First-principles data

## ZrO2 [P42/nmc]
r2SCAN results
density ρ: 6.03 g cm⁻³
energy above the lowest-energy combination of other phases: 27 meV/atom
cohesion energy: 7.51 eV atom⁻¹
measured: density 6.1 g/cm³ (tetragonal, theoretical density); ZrO2 (P21/c): cohesive energy 7.59 eV per atom (atomization enthalpy at 298 K, from measured heats, thermochemical cycle)

## K7CaSc(CN2)6 [R3m, rhombohedral]
r2SCAN results
density ρ: 2.28 g cm⁻³
energy above the lowest-energy combination of other phases: -3 meV/atom
cohesion energy: 5.01 eV atom⁻¹

## K2TaNbO6 [R3m, rhombohedral]
r2SCAN results
density ρ: 5.79 g cm⁻³
energy above the lowest-energy combination of other phases: 3 meV/atom
cohesion energy: 6.16 eV atom⁻¹

## NiPt3O6 [Pbam, orthorhombic]
r²SCAN+U results
density ρ: 11.03 g cm⁻³
energy above the lowest-energy combination of other phases: -24 meV/atom

## Be4O3(SeO4) [P1]
r2SCAN results
density ρ: 3.09 g cm⁻³
energy above the lowest-energy combination of other phases: 75 meV/atom
cohesion energy: 5.26 eV atom⁻¹

## Ti3N5 [P4/mmm, tetragonal]
r2SCAN results
density ρ: 4.24 g cm⁻³
energy above the lowest-energy combination of other phases: 132 meV/atom
cohesion energy: 6.11 eV atom⁻¹
density of states at the Fermi energy: 0.43 per eV per atom

## Y2AlGe2 [P4/mbm, tetragonal]
r2SCAN results
density ρ: 5.51 g cm⁻³
energy above the lowest-energy combination of other phases: 24 meV/atom
cohesion energy: 4.72 eV atom⁻¹
density of states at the Fermi energy: 0.38 per eV per atom

## AgZn2AlTe4 [I-42m, tetragonal]
r²SCAN+rVV10 results
density ρ: 5.52 g cm⁻³
energy above the lowest-energy combination of other phases: 5 meV/atom
cohesion energy: 3.00 eV atom⁻¹